First-principles data

| Crystal | Symmetry | Functional | Remark | Mixing energy relative to Cu and Al in the Fm$\bar{3}$m structure [meV atom⁻¹] |
|---|---|---|---|---|
| tetragonal AlCu | P4/mmm | GGA-PBE | doubtful: the cell and its end members may not have kept one structure | -152.4 |
| Al3Cu | Pm-3m | r2SCAN meta-GGA | doubtful | -35.39 |